Calculations on beta-TaON [P2$_1$/c, No. 14] with r²SCAN yield an electronic permittivity by r2SCAN of 7.91.